Simulation summary

Ti-Pd-Zn compound Ti₄Pd₂Zn₅ [P2/m]
functional: r²SCAN
second-order elastic constant C11: 235 GPa
second-order elastic constant C12: 56.3 GPa
second-order elastic constant C13: 93.6 GPa
second-order elastic constant C22: 197 GPa
second-order elastic constant C23: 65.1 GPa
second-order elastic constant C33: 227 GPa

potassium iridium oxide (K₃Ir₂O₆) [R3̄]
functional: r²SCAN
cohesive energy per atom with spin-orbit coupling (SOC): 4.24 eV per atom

calcium yttrium hafnium arsenide (CaY₂HfAs₄) [P2/m]
functional: r²SCAN
shear modulus: 56.4 GPa
tensile modulus: 138 GPa
Poisson's ratio: 0.22
mass density: 6.14 g/cc
bulk modulus under hydrostatic loading: 82.1 GPa
elastic anisotropy (universal index): 0.52

ordered Hf₀.₅Zr₂.₅N₂ [C2/m]
functional: HSE06
calculated band gap: 0.0 eV

Sc8SnS4 [I4/m]
functional: r²SCAN
bulk elastic modulus: 83 GPa

Ca-Ir-Zn-Ga compound CaIrZnGa [Amm2]
functional: r²SCAN
V/N: 19 Å3/atom

K3Si(NO3)F6 [P63/mmc]
functional: r²SCAN
V/N: 14 Å3/atom

Sc3FeRu4 [P4/mmm]
functional: r²SCAN
mean Sc Bader volume: 9.8 Å3
mean Fe Bader volume: 11.1 Å3
mean Ru Bader volume: 20.8 Å3

Fe-Pt compound Fe₃Pt₁₃ [Amm2]
functional: r²SCAN
magnetic moment: 0.9 μB per atom

Ag₂Co₂GeO₆ [C2/m]
functional: r²SCAN
r²SCAN energy gap without spin-orbit interaction: 1.53 eV

Zr-Ni-Zn compound Zr₃Ni₂Zn₃ [P6̄2m]
functional: r²SCAN
principal component of the electric field gradient at the zirconium site: 7.41 ×10²¹ V/m²
Zr-site field-gradient asymmetry parameter: 0.36
Zr quadrupolar coupling magnitude: 31.5 MHz
highest Zr NQR frequency: 9.23 MHz
principal component of the electric field gradient at the nickel site: 5.47 ×10²¹ V/m²
Ni-site field-gradient asymmetry parameter: 0.00

Zn-Ga compound Zn₇Ga₂ [P3̄1m]
functional: r²SCAN
bulk elastic modulus: 79 GPa